Formula, System, Theory, Remark, Result
the reaction Mo((CH3)3CN)2(N(CH3)2)2* → Mo((CH3)3CN)(N(CH3)2)2* + (CH3)3CN* on Mo/N-terminated β-Mo2N(001), -, rev-vdW-DF2, this method puts whole depositions too far uphill, ΔE_rxn (species adsorbed separately) -0.11 eV
reaction Al(CH3CH(CH2)CH3)2(EtCp)* → Al(CH3CH(CH2)CH3)(EtCp)* + CH3CH(CH2)CH3* on Al/Ni-terminated NiAl(110), -, RPBE//rev-vdW-DF2, this method puts whole depositions too far uphill, ΔE_rxn (species adsorbed separately) -0.38 eV
reaction SiCH3* → CH3* + Si* on Si-terminated PtSi(011) (axes b < a < c), -, optB88-vdW//rev-vdW-DF2, not checked against measurements, ΔE_rxn (species adsorbed separately) -0.29 eV
"otherwise H-covered Si(001)-2×1, with its top three layers of Ge", "reaction Cl* + H* → HCl(g) (recombinative desorption; both atoms leave one Ge atom) with both atoms from the first of two neighbouring top atoms that aren't dimerised (GeH-Cl and GeH-H), 2.36 nm² cell", r²SCAN+rVV10, not checked against measurements, reaction energy with products at infinite separation 1.41 eV; energy of reaction to the adsorbed products (desorption not included) 1.20 eV; product desorption energy 0.21 eV